| compound | system | method | remark | result |
|---|---|---|---|---|
| thermal ALD of NiSi on Ni/Si-terminated NiSi(111) from Ni(dmap)2, then SiCl4, then H2 | doses: 10 Pa for 2 s then 100 Pa for 10 s then 100 Pa for 10 s, with 5 s purges, dmap: 1-dimethylamino-2-propoxide | a mean-field microkinetic model on rev-vdW-DF2 (worse than guessing on published processes) | this model missed its lab check; the precursor already loosens a ligand as it lands; the model has no sink for the precursor's carbon, so any that stays limits growth; saturation is unsure, as dense layers rebuild the surface; no growth of NiSi, with solid C favoured; that may be false, as this functional puts deposition too far uphill; not yet steady | net growth per cycle (GPC) of Ni at 200 °C 0.00 atoms/nm²; net growth per cycle (GPC) of Si at 200 °C 0.00 atoms/nm² |
| gas-phase reaction Mo(cyclo[CH2CHCHCHCHCHCH])(CO)2 + cyclo[NHSiH2NHSiH2] → MoH(cyclo[CH2CHCHCHCHCHCH])(cyclo[NSiH2NHSiH2])(CO)2 | second reactant: a molecular model of a silazane ring of two Si; surface modeled: silicon nitride | PBE0-D3(BJ)//ωB97X-D3(BJ) | not checked against measurements; a structure keeps a stray imaginary mode | Δ‡H at 298 K (singlet PES, referenced to separated reactants) -4.6 kJ mol⁻¹ |
| hydroxylated m-ZrO2(-111) with 4.5 × 10¹⁴ bridging OH/cm² | reaction [C2H5O]* + Ru(EtCp)2 → EtCp* + [C2H5O]Ru(EtCp) (Ru(EtCp)2 = bis(ethylcyclopentadienyl)ruthenium) at a full inhibitor layer of ethanol (bound by EtOH + OH* → C2H5O* + H2O; 4.5 per nm²), less one molecule per cell,, at a gas pressure of 10 Pa, in a 1.33 nm² simulation cell | transition-state theory on rev-vdW-DF2//r²SCAN+rVV10 | not checked against measurements; a higher saddle may lie on the way; from a constrained structure, not a true saddle; the constraint may raise the top; the separated products may be too high; with estimated vibrations | log10 of the net rate per site in s⁻¹ at 150 °C, ignoring competing reactions -39.2; log10 of the net rate per site in s⁻¹ at 250 °C, ignoring competing reactions -32.0; log10 of the net rate per site in s⁻¹ at 350 °C, ignoring competing reactions -27.2 |
| HfO2(-111) (monoclinic, hydroxylated, 2.3 terminal OH nm⁻² + 2.3 bridging OH nm⁻²) | C atom (in C2H5S; bonded to 3 H and C) of the adsorbed product of the step OH* + EtSH → SEt* + H2O, adsorbed at a surface density of 0.76 × 10¹⁴ per cm² | HSE06 ΔSCF on r²SCAN+rVV10 geometries | not checked against measurements; the product may have lower forms | C 1s binding energy shift relative to C bonded to 3 H and C in gas-phase ethanethiol -1.23 eV |